Simulation summary

| crystal | symmetry | system | method | remark | result |
|---|---|---|---|---|---|
| silicon-I | - | fluorine–arsenic defect pair (F_{i}–As_{Si}), charge +1, spin 1/2, about Cs symmetry, nucleus: F with 2 Si at 1.73 to 1.84 Å, part of the defect, 1.84 Å from the atom with the most spin | PBEsol on HSE06 geometries | this charge is never the stable one; probably depends on the cell's size; rough, as it's sensitive to the k-mesh; in a test radical the isotropic part was over 25% off the all-electron value | isotropic part of the fluorine-19 hyperfine coupling 146 MHz; b(¹⁹F) in A∥ = a + 2b 5.75 MHz |
| zincblende Si0.5Ge0.5 | - | fluorine–vacancy defect pair (F_{i}–V_{Ge}), an ordered alloy, charge -1, spin 1, about Cs symmetry, nucleus: F with 1 Si at 1.63 Å, part of the defect, 2.84 Å from the atom with the most spin | PBEsol on HSE06 geometries | rough, as it's sensitive to the k-mesh; in a test radical the isotropic part was over 25% off the all-electron value | isotropic part of the fluorine-19 hyperfine coupling -1.91 MHz; b(¹⁹F) in A∥ = a + 2b -3.20 MHz |
| 4H-silicon carbide | - | oxygen–fluorine defect pair (O_{i}–F_{C}), 4H polytype, charge 0, spin 1/2, on the quasi-cubic site of C, about Cs symmetry, nucleus: F with 2 Si at 1.77 Å, part of the defect, 1.77 Å from the atom with the most spin | PBEsol on HSE06 geometries | probably depends on the cell's size; in a test radical the isotropic part was over 25% off the all-electron value | isotropic part of the fluorine-19 hyperfine coupling 491 MHz; b(¹⁹F) in A∥ = a + 2b 9.30 MHz |
| α-quartz SiO2 | P3221 | P on Si's site next to interstitial F, charge +1, spin 1/2, about C1 symmetry, nucleus: F with 1 Si at 1.64 Å, part of the defect, 3.49 Å from the atom with the most spin | HSE06 | HSE06, which gave the structure, may spread the hole too far; in a test radical the isotropic part was over 25% off the all-electron value | isotropic part of the fluorine-19 hyperfine coupling -3.02 MHz; b(¹⁹F) in A∥ = a + 2b 13.9 MHz |
| monoclinic HfO2 | P21/c | F on O's site next to a vacancy of O, charge -2, spin 1/2, on the O site with 4 Hf at a mean 2.20 Å and the O site with 3 Hf at a mean 2.08 Å, about C1 symmetry, nucleus: F with 3 Hf at 2.11 to 2.25 Å, part of the defect, 3.77 Å from the atom with the most spin | DD-PBE0 on HSE06 geometries | - | isotropic part of the fluorine-19 hyperfine coupling 3.53 MHz; b(¹⁹F) in A∥ = a + 2b -1.55 MHz; net spin within the atom's Voronoi cell 0.000 electrons |
| InGaZnO4 (IGZO) | P2/m | fluorine–silicon defect pair (F_{i}–Si_{Ga}), Ga and Zn ordered in rows, charge +1, spin 1/2, about C1 symmetry, nucleus: F with 1 Ga at 1.84 Å and 1 Zn at 1.95 Å, part of the defect, 2.29 Å from the atom with the most spin | r2SCAN on HSE06 geometries | a lower, rearranged state exists; in a test radical the isotropic part was over 25% off the all-electron value | isotropic part of the fluorine-19 hyperfine coupling 120 MHz; b(¹⁹F) in A∥ = a + 2b 78.7 MHz |
| α-alumina | R-3c | hydrogen–fluorine defect pair (H_{i}–F_{O}), charge -1, spin 1/2, about C1 symmetry, nucleus: F with 2 Al at 1.82 to 1.95 Å and 1 H at 2.00 Å, part of the defect, 2.87 Å from the atom with the most spin | PBEsol on HSE06 geometries | this charge is never the stable one; in a test radical the isotropic part was over 25% off the all-electron value | isotropic part of the fluorine-19 hyperfine coupling 283 MHz; b(¹⁹F) in A∥ = a + 2b 78.2 MHz |
| monoclinic zirconia | - | hydrogen–fluorine defect pair (H_{i}–F_{O}), charge +1, spin 1/2, on the O site with 3 Zr at a mean 2.09 Å, about C1 symmetry, nucleus: F with 3 Zr at 2.21 to 2.29 Å, 1 H at 2.31 Å and 1 O at 2.49 Å, part of the defect, 2.23 Å from the atom with the most spin | r2SCAN on HSE06 geometries | this charge is never the stable one; in a test radical the isotropic part was over 25% off the all-electron value | isotropic part of the fluorine-19 hyperfine coupling 3.32 MHz; b(¹⁹F) in A∥ = a + 2b 3.42 MHz |
| c-indium oxide | - | fluorine–fluorine defect pair (F_{i}–F_{i}), charge -1, spin 1/2, about C1 symmetry, nucleus: F with 3 In at 2.19 to 2.26 Å and 3 O at 2.45 to 2.48 Å, part of the defect, 5.3 Å from the atom with the most spin | PBEsol on HSE06 geometries | in a test radical the isotropic part was over 25% off the all-electron value | isotropic part of the fluorine-19 hyperfine coupling -0.91 MHz; b(¹⁹F) in A∥ = a + 2b 4.76 MHz |